When CaClNSr in R3m is calculated with r²SCAN+rVV10, the electron effective mass is 0.55 m₀. We ran LDA on S₆SeSn₄Te in C2 (1/1 SL) and found that its electron effective mass is 0.32 m₀. When BaCa₂Cl₂N₂Sr in R3m (2/2 SL) is calculated with PBE+D3(BJ), the electron effective mass is 1.08 m₀. When ScInGa2O6 in P-6m2 (2 + 2 superlattice) is calculated with LDA, the electron effective mass is 0.37 m₀. We ran r²SCAN on NaInSe2 in I-42d and found that its electron effective mass is 0.24 m₀. We ran GLLB-SC on AsMg₃P in P3̄m1 (2/2 SL) and found that its electron effective mass is 0.35 m₀. When GeN₂OSi in Cm (2/2 SL) is calculated with RPBE, the electron effective mass is 0.46 m₀. When AlGaIn₂SSe₃ in P3m1 (1/1 SL) is calculated with rVV10, the electron effective mass is 0.11 m₀. When HZO in Pc is calculated with vdW-DF-cx, the electron effective mass is 1.39 m₀. We ran GGA-PBEsol on ZnCdSeTe in P-4m2 (4 + 4 superlattice) and found that its electron effective mass is 0.06 m₀. We ran rSCAN on Al₂CsF₈K in P4̄m2 (1/1 SL) and found that its electron effective mass is 0.57 m₀. We ran GLLB-SC on cubic BaTiO3 in Pm-3m and found that its electron effective mass is 0.77 m₀. As measured, BaTiO3 (P4mm) has an electron mass of 6.5 m_e (n-type).